Within HISS, a Si vacancy defect near the (001) Si/Si3N4 interface (9.3 Å into the Si from interface 1, at a site bonded to 4 Si) (remark: one site in one model; the defect moves or rebonds away from this site; the carrier is trapped on other atoms nearby; the same calculation in HSE06 missed its lab check) is found to have a -1/-2 CTL with respect to the VBM of Si of 1.36 eV.

interstitial H near the interface of HfO2/SiO2 on Si(001) (1.3 Å into the amorphous SiO2 from interface 1, the upper (001) face of Si against SiO2, bonded to 1 Si at charge +1, bonded to 1 Si at charge -1) was studied in TASK (remark: one site in one model; a metastable level in HSE06; its rebonding leaves an atom further out short of a bond; not converged with the cell's size; the same calculation in HSE06 missed its lab check), where its +1/0 CTL with respect to the VBM of Si equals 0.23 eV.

Within HSE, H-decorated Cu_Si near the (001) Si–SiO2 interface (3.6 Å into the Si from interface 1) (remark: one site in one model; not checked against measurements) is found to have a 0/-1 CTL with respect to the VBM of Si of 0.65 eV.

interstitial H near the interfaces of Hf0.5Zr0.5O2 over SiO2 on Si(001) (0.7 Å into the amorphous SiO2 from interface 2, the first interface of SiO2 with Hf0.5Zr0.5O2, bonded to 1 O at charge +1, bonded to 1 Si at charge -1) was studied in r²SCAN (remark: one site in one model; includes a wider rearrangement of the stack; its depth differs with its charge; the same calculation in HSE06 missed its lab check), where its +1/-1 CTL with respect to the VBM of Si equals 0.07 eV.